Calculated properties

| crystal | symmetry | method | remark | result |
|---|---|---|---|---|
| TaNbPd6 | P-6m2 | r²SCAN | - | theoretical density 12.41 g/cm³; average nearest-neighbor distance 2.736 angstrom; length of lattice vector a 5.507 angstrom; c-axis length 4.648 angstrom; average distance d_avg from Nb to the 12 nearest atoms 2.781 angstrom; average distance d_avg from Ta to the 12 nearest atoms 2.781 angstrom |
| trigonal Li₂ZrF₆ | - | vdW-DF2 | doubtful: it includes the strain energy of another functional's geometry | ΔH_f -3.75 eV/atom |